DD-PBE0 on HSE06 geometries run on GaN, V_Ga-O_N associate, charge +1, spin 3/2, about Cs symmetry, nucleus: Ga with 4 N at 1.93 to 1.94 Å, 1.93 Å from the atom with the most spin, mean of 2 alike, the higher in isotropic coupling's size of 2 such (remark: a state with opposed spins is lower; the ground state is unsure; the isotropic part lacks core polarization) finished: ⁶⁹Ga isotropic hyperfine coupling = -34.4 MHz, anisotropic part (A∥ − a_iso)/2 of the ⁶⁹Ga hyperfine interaction = -0.44 MHz
PBEsol on HSE06 geometries run on beta-Ga2O3, O_i-O_i associate, charge -1, spin 1/2, about Ci symmetry, nucleus: Ga with 6 O at 1.93 to 2.13 Å, 2.6 Å from the atom with the most spin, mean of 2 alike (remark: this charge is never the stable one; the isotropic part lacks core polarization) finished: ⁶⁹Ga isotropic hyperfine coupling = -6.30 MHz, anisotropic part (A∥ − a_iso)/2 of the ⁶⁹Ga hyperfine interaction = 0.81 MHz